Computed values

Calculations on the reaction C4H10N* → C4H9* + HN* at a full inhibitor layer of butylamine (bound by BuNH2 → C4H10N* + ½ H2; 5.9 per nm²) on bare Mo(110) (1.54 nm² cell) with RPBE//r2SCAN+rVV10 (remark: r2SCAN+rVV10 missed its lab check on layers' densities and losses; the products may lie far above their lowest places) yield a reaction energy (to the adsorbed products) of 0.12 eV.
With r2SCAN + a Boltzmann size-effect model, we obtain for CaCu5-type LaCu₅ (J ∥ [11-20] on (0001), single crystal, Fuchs-Sondheimer-type diffuse surfaces with p = 0) (remark: not checked against measurements; its bulk resistivity comes from a calculation that missed its lab check; the phonons aren't converged) a square-wire resistivity at 295 K (5 nm wide) of 59.0 μΩ cm, a square-wire resistivity at 295 K (10 nm wide) of 46.2 μΩ cm and a square-wire resistivity at 295 K (20 nm wide) of 39.7 μΩ cm.
With ωB97M-V//ωB97X-D3(BJ), we obtain for the dissociation of gaseous TeCl₃⁺ into TeCl₂ and Cl⁺ (remark: not checked against measurements) a dissociation energy at 0 K of 6.75 eV.
Calculations on the reaction SiH4(g) → SiH3* + H* (dissociative adsorption) at the two atoms of one dimer (bare Si and bare Si) on 2×1-reconstructed clean Si(001) surface at +3.0% biaxial in-plane strain (2.51 nm² supercell) with transition-state theory on HSE06-D3(BJ)//r2SCAN+rVV10 (remark: r2SCAN+rVV10 missed its lab check on barriers) yield a log10 of the rate of crossing the barrier in s⁻¹ (from the gas at 1 Torr, per free site, 400 °C) of 4.5, a log10 of the rate of crossing the barrier in s⁻¹ (from the gas at 1 Torr, per free site, 600 °C) of 4.2, a log10 of the rate of crossing the barrier in s⁻¹ (from the gas at 1 Torr, per free site, 800 °C) of 4.0, a log10 of the rate of crossing the barrier in s⁻¹ (from the gas at 1 Torr, per free site, 1000 °C) of 3.9, a log10 of the rate constant of crossing the barrier in s⁻¹ (from the adsorbed state, 400 °C) of 10.8 and a log10 of the rate constant of crossing the barrier in s⁻¹ (from the adsorbed state, 600 °C) of 11.0.
With r2SCAN on HSE06 geometries, we obtain for iron at an interstitial site (Feᵢ) in wurtzite gallium nitride (charge +3, spin 5/2, about C3v symmetry, nucleus: Ga with 4 N at 1.93 to 2.02 Å, 4.21 Å from the atom with the most spin, mean of 3 alike) a quadrupole coupling eQVzz/h of ⁶⁹Ga of 22.2 MHz and a net spin on the atom (in its Voronoi cell) of 0.006 electrons.
With r2SCAN+rVV10, we obtain for the reaction O-H* + Ge2H6 → O-GeH3* + GeH4 on amorphous Si₂N₂O with surface coverages of 1.7 nm⁻² for NH₂, 3.4 nm⁻² for OH and 3.4 nm⁻² for NH (surface cell area 1.18 nm²) (remark: its edge-sharing tetrahedra may be unusually reactive; one patch of a glass that a learned potential made; the slab has a lower form) a length of the new Ge-O bond in the product of 1.77 Å.
With PBEsol + spin-orbit coupling + Landauer transport, we obtain for Cl at the Σ5 (210)[001] symmetric tilt grain boundary in fcc Ir (taking the place of iridium atoms, 1.21 solute atoms per square nanometre) (remark: the same calculation in r2SCAN missed its lab check on pure metals' clean boundaries; may not be converged) a specific resistance added to the clean boundary's of 0.045 fΩ m², a specific resistance of 0.543 fΩ m², a mean electron reflection probability of 51.5 % and a Landauer conductance per area of 0.9486 ×10¹⁵ S/m².
Calculations on gaseous Zr(NMe2) (name: (dimethylamido)zirconium) with binary-encounter-Bethe (BEB) theory on Hartree-Fock orbitals with an ωB97M-V threshold (remark: not checked against measurements; Hartree-Fock's electronic state may differ from DFT's; a ground state's spin is unsure) yield an electron-impact ionization rate coefficient (Maxwellian electrons, kT = 2 eV) of 3.3e-15 m³/s, an electron-impact ionization rate coefficient (Maxwellian electrons, kT = 3 eV) of 1.2e-14 m³/s, an electron-impact ionization rate coefficient (Maxwellian electrons, kT = 5 eV) of 4.4e-14 m³/s and an electron-impact ionization rate coefficient (Maxwellian electrons, kT = 10 eV) of 1.4e-13 m³/s.